Simulation summary

| Crystal | Space group | Case | Theory | Volume [A^3/atom] |
|---|---|---|---|---|
| tetragonal Cs2Hg6Te7 | No. 102 | no spin | r²SCAN+rVV10 | 36.8 |
| orthorhombic LaRhZn2 | No. 62 | - | r2SCAN | 19.6 |